Computed values

| crystal | symmetry | experimental value | functional | result |
|---|---|---|---|---|
| spinel ZnSc2Se4 | - | - | r²SCAN | D_calc 4.70 g/cm³; decomposition energy (negative if stable) 14 meV/atom; cohesive energy (E_coh) 4.44 eV per atom |
| orthorhombic strontium zinc oxide | Pnma, no. 62 | - | r²SCAN | D_calc 5.58 g/cm³; decomposition energy (negative if stable) -13 meV/atom; cohesive energy (E_coh) 4.54 eV per atom |
| tetragonal ScTi2N3 | I4/mmm, no. 139 | - | r²SCAN | D_calc 5.00 g/cm³; decomposition energy (negative if stable) 26 meV/atom; DOS(EF) 0.35 per eV per atom |
| tetragonal ScMg2Ni | I4/mmm, no. 139 | - | r²SCAN | D_calc 3.36 g/cm³; decomposition energy (negative if stable) 48 meV/atom; cohesive energy (E_coh) 3.22 eV per atom; DOS(EF) 0.61 per eV per atom |
| orthorhombic Hf4PdCu | Cmmm, no. 65 | - | GGA-PBEsol | D_calc 13.21 g/cm³; decomposition energy (negative if stable) 5 meV/atom; DOS(EF) 0.57 per eV per atom |
| orthorhombic Cu3Se2S | Cmcm, no. 63 | - | r²SCAN | D_calc 5.71 g/cm³; decomposition energy (negative if stable) -6 meV/atom; cohesive energy (E_coh) 3.52 eV per atom; DOS(EF) 0.32 per eV per atom |
| defect chalcopyrite HgAl2Te4 | - | density = 5.81 g/cm³ (defect chalcopyrite, structure assignment marked uncertain) | r²SCAN | D_calc 5.51 g/cm³; decomposition energy (negative if stable) -22 meV/atom; cohesive energy (E_coh) 2.87 eV per atom |
| tetragonal CaAg4Ga2 | P42/mnm, no. 136 | - | r²SCAN | D_calc 7.49 g/cm³; decomposition energy (negative if stable) 51 meV/atom; cohesive energy (E_coh) 2.96 eV per atom; DOS(EF) 0.37 per eV per atom |
| tetragonal Ti3Si2 | P4/mbm, no. 127 | - | optB86b-vdW | D_calc 4.40 g/cm³; decomposition energy (negative if stable) 14 meV/atom; DOS(EF) 0.87 per eV per atom |
| rhombohedral aluminum fluoride | - | density = 3.197 g/cm³ (293 K), cohesive energy = 2067.5 kJ/mol (298.15 K, enthalpy of atomisation at 298 K) | r²SCAN | D_calc 3.24 g/cm³; decomposition energy (negative if stable) -3833 meV/atom; cohesive energy (E_coh) 5.43 eV per atom |
| orthorhombic Mn2CoSn3 | Cmmm, no. 65 | - | r²SCAN | D_calc 7.54 g/cm³; decomposition energy (negative if stable) 78 meV/atom; cohesive energy (E_coh) 3.53 eV per atom; DOS(EF) 0.61 per eV per atom |
| orthorhombic Ba2Cd3Bi4 | Cmce, no. 64 | - | r²SCAN | D_calc 8.28 g/cm³; decomposition energy (negative if stable) 14 meV/atom; cohesive energy (E_coh) 2.41 eV per atom; DOS(EF) 0.33 per eV per atom |
| monoclinic Sc3Se2S2 | C2/m, no. 12 | - | r²SCAN | D_calc 3.98 g/cm³; decomposition energy (negative if stable) 3 meV/atom; cohesive energy (E_coh) 5.39 eV per atom; DOS(EF) 0.29 per eV per atom |
| Sr5P8 | C2/m | - | r²SCAN | D_calc 3.38 g/cm³; decomposition energy (negative if stable) 1 meV/atom; cohesive energy (E_coh) 3.83 eV per atom |
| rhombohedral ordered In0.5Ga0.5F3 | R-3, no. 148 | - | r2SCAN+U | D_calc 4.77 g/cm³; decomposition energy (negative if stable) -6 meV/atom |
| CdZn2Se3 | Cc | - | r2SCAN+rVV10 | D_calc 5.48 g/cm³; decomposition energy (negative if stable) 7 meV/atom; cohesive energy (E_coh) 2.92 eV per atom |